compound  case  functional  remark  thermochemical threshold energy at 0 K [eV]
gas-phase dissociative electron attachment e⁻ + GaH2(OEt) → GaH2⁻ + OEt  -  ωB97M-V//ωB97X-D3(BJ)  not checked against measurements; a structure keeps a stray imaginary mode  2.75
dissociative electron ionisation of an isolated GeBr₃I molecule into GeBr₂I⁺, atomic bromine and 2 outgoing electrons  -  PBE0-D3(BJ)//ωB97X-D3(BJ)  not checked against measurements  10.92
formation of the GeCl₂⁺/F⁻ ion pair in electron collisions with free GeFCl₂ molecules  -  PBE0-D3(BJ)//ωB97X-D3(BJ)  not checked against measurements  9.95
dissociative electron ionisation of an isolated SnH(OH)₃ molecule into Sn(OH)₃⁺, atomic hydrogen and 2 outgoing electrons  -  CCSD(T)//ωB97X-D3(BJ)  not checked against measurements  11.12
gas-phase AlH₂⁺ production via e⁻ + AlH₂(PH₃) → AlH₂⁺ + PH₃ + 2e⁻  -  r2SCAN-D4//ωB97X-D3(BJ)  not checked against measurements  7.98
process CFCl₃(g) + e⁻ → CCl₃(g) + F⁺(g) + 2e⁻  -  r2SCAN-D4//ωB97X-D3(BJ)  -  21.87
gas-phase negative ion formation via e⁻ + SiCl₃(OCH₂CF₃) → SiCl₂(OCH₂CF₃)⁻ + Cl  -  B2GP-PLYP-D3(BJ)//ωB97X-D3(BJ)  not checked against measurements  1.82
gas-phase ion-pair formation e⁻ + BMe2(SMe) → BMe2⁺ + SMe⁻ + e⁻  -  CCSD(T)//ωB97X-D3(BJ)  not checked against measurements  8.84
the gas-phase dissociative electron attachment e⁻ + CH2FCHF2 → CHF2CH2⁻ (as loosely held pieces) + F  parent molecule: 1,1,2-trifluoroethane  ωB97M-V//ωB97X-D3(BJ)  not checked against measurements  2.87
gas-phase DEA channel Ru(OAc)₂ + e⁻ → Ru(OAc) + OAc⁻  -  ωB97M-V//ωB97X-D3(BJ)  not checked against measurements  1.33
gas-phase dissociative ionization e⁻ + AlMe2(NH2) → AlMe(NH2) + CH3⁺ + 2 e⁻  -  B2GP-PLYP-D3(BJ)//ωB97X-D3(BJ)  not checked against measurements  13.28
gas-phase dissociative electron attachment e⁻ + ZrEt → Zr + C2H5⁻  -  PBE0-D3(BJ)//ωB97X-D3(BJ)  not checked against measurements; a ground state's spin is unsure; an atom's spin-orbit lowering may be too small  2.87
the gas-phase dissociative ionization e⁻ + EtCOOH → CH2C(O)OH⁺ (rearranged) + CH3 + 2 e⁻  parent molecule: propionic acid  CCSD(T)//ωB97X-D3(BJ)  -  11.81
process MoClBr₄(g) + e⁻ → MoClBr₃(g) + Br⁺(g) + 2e⁻  -  B2GP-PLYP-D3(BJ)//ωB97X-D3(BJ)  not checked against measurements  13.20
gas-phase ion-pair formation e⁻ + Hf(tBu)(OMe)3 → Hf(tBu)(OMe)2⁺ + OCH3⁻ + e⁻  -  ωB97M-V//ωB97X-D3(BJ)  not checked against measurements  9.36
process SbI₃(g) + e⁻ → SbI₂(g) + I⁺(g) + 2e⁻  -  PBE0-D3(BJ)//ωB97X-D3(BJ)  not checked against measurements  12.46
gas-phase dissociative ionization e⁻ + Ta(NtBu)Cl → Ta(NtBu) + Cl⁺ + 2 e⁻  -  PBE0-D3(BJ)//ωB97X-D3(BJ)  not checked against measurements  17.59
gas-phase dissociative electron attachment e⁻ + ScMe2(OH) → ScMe2 + OH⁻  -  CCSD(T)//ωB97X-D3(BJ)  not checked against measurements  3.96
electron-impact dissociative attachment of IrCl(CO) gas forming Ir(CO) and Cl⁻  -  ωB97M-V//ωB97X-D3(BJ)  not checked against measurements  -0.08
formation of the LaO⁺/Br⁻ ion pair in electron collisions with free LaOBr molecules  -  r2SCAN-D4//ωB97X-D3(BJ)  not checked against measurements  6.30
process YI₂(OH)(g) + e⁻ → YI(OH)(g) + I⁺(g) + 2e⁻  -  CCSD(T)//ωB97X-D3(BJ)  not checked against measurements; includes a large, rough spin-orbit shift  14.14
the gas-phase dissociative ionization e⁻ + Ru(C2H4)(CO)2 → Ru(CO)2⁺ + C2H4 + 2 e⁻  -  B2GP-PLYP-D3(BJ)//ωB97X-D3(BJ)  not checked against measurements  9.47
process CH₂FCHF(g) + e⁻ → C₂H₃F(g) + F⁺(g) + 2e⁻  parent molecule: 1,2-difluoroethyl radical  B2GP-PLYP-D3(BJ)//ωB97X-D3(BJ)  not checked against measurements  19.30
gas-phase dissociative electron attachment e⁻ + RuCp(SiH3)(CO) → Ru(SiH3)(CO)⁻ + Cp  -  r2SCAN-D4//ωB97X-D3(BJ)  not checked against measurements; a ground state's spin is unsure  2.69